{"formula": "Os", "sg": "P63/mmc", "xc": "LAK", "remark": "doubtful", "D(E) averaged from about 0.4 eV below to about 0.4 eV above EF [states/eV per atom]": 0.539}
{"formula": "Fe4AsP", "sg": "P4mm, no. 99", "case": "Ge_As, 1 in 4", "xc": "DFT (PBE)", "remark": "not the ground state", "ΔE_sub [eV]": 0.22}
{"formula": "Ta2AsP", "sg": "P-6m2", "case": "(11-20) surface, 10.0 Å film", "xc": "revPBE", "D(E) averaged from about 0.2 eV below to about 0.2 eV above EF [states/eV per atom]": 0.530}
{"formula": "gold diantimonide(001) slab", "sg": "Pa-3, no. 205", "case": "10.0 Å film", "xc": "DFT (PBE)", "D(E) averaged from about 0.2 eV below to about 0.2 eV above EF [states/eV per atom]": 0.355}
{"formula": "HfVGe", "sg": "I4/mmm", "case": "(001) surface, 21.6 Å film", "xc": "DFT (PBE)", "E_vac − EF [eV]": 3.13}
{"formula": "Au3AgIn", "sg": "P3m1", "case": "(11-20) surface, 6.9 Å film", "xc": "DFT (PBE)", "specific surface energy [J m-2]": 0.67}
{"formula": "As", "sg": "Cmce", "case": "sheet, 3 layers", "xc": "DFT-LDA", "electron affinity [eV]": 4.41}
{"formula": "C14 ZrMn2", "sg": "P63/mmc", "case": "(10-10) surface, 8.4 Å film", "xc": "DFT (PBEsol)", "E_vac − EF [eV]": 3.58}